DFT results

Q: What does PBEsol on HSE06 geometries give for chromium incorporated on the titanium sublattice (Cr_Ti) in rutile O2Ti (charge 0, spin 1, about C2 symmetry, nucleus: Ti with 6 O at 1.92 to 2.05 Å, 3.52 Å from the atom with the most spin, mean of 4 alike) (remark: hardly checked against measurements for such a metal)?
A: The ⁴⁷Ti isotropic hyperfine coupling constant is -0.88 MHz and the ⁴⁷Ti anisotropic hyperfine coupling b (A∥ = a + 2b) is -0.22 MHz.